formula	space group	method	result
FeCoBe2	P4/mmm	r²SCAN	magnetic moment 0.0 μB/atom
CuBe₄Al	F-43m, no. 216	r²SCAN	bulk modulus K 132 GPa
MnCu₅	C2/m, no. 12	r²SCAN	bulk modulus K 145 GPa
ZrSe₂Cl₂	C2/m, no. 12	r²SCAN+rVV10	bulk modulus K 27 GPa